Ga2S3 (R-3, no. 148), (11-20) surface, film 12.4 angstroms in thickness by RPBE+D3 (remark: doubtful: the cells may differ in a second way, such as a distortion that only some of them made, so their differences needn't come from the stated change) → IP 6.30 eV